Computed values

At the rigid-ion Morse (force field) level, the (100) face of Ruddlesden-Popper strontium orthotitanate (9.7 Å thick film) shows a surface energy γ of 1.1 J m-2. At the DFT-r2SCAN level, the (100) surface of Li2RaGeSe4 [I-42m] (10.5 Å film) shows a surface energy γ of 0.4 J m-2. According to DFT (LDA), the (100) face of Ni-Cu compound NiCu5 [C2/m] (15.0 Å thick film) (remark: doubtful: it includes the strain energy of another functional's geometry) has a surface energy γ of 2.6 J m-2. At the BEEF-vdW level, the (110) face of Rh-Pt compound Rh2Pt3 [I4/mmm] (5.8 Å thick film) (remark: doubtful: it includes the strain energy of another functional's geometry) shows a surface energy γ of 2.0 J m-2. According to PET-OMAD-S (machine-learned potential), the (001) face of Rh-Zn compound Rh2Zn [I4/mmm] (5.5 Å thick film) has a surface energy γ of 2.8 J m-2. According to TM, the (11-20) face of chromium diboride [R-3m] (8.7 Å thick film) (remark: doubtful: it includes the strain energy of another functional's geometry) has a surface energy γ of 3.8 J m-2. According to DFT-PBEsol, the (0001) face of Ca-Pt compound Ca4Pt3 [R-3m] (7.9 Å thick film) has a surface energy γ of 0.6 J m-2. According to DFT-HSE06, the (110) face of La2AuGe (lanthanum gold germanide) [Fm-3m] (5.3 Å thick film) (remark: doubtful: it includes the strain energy of another functional's geometry) has a surface energy γ of 0.8 J m-2.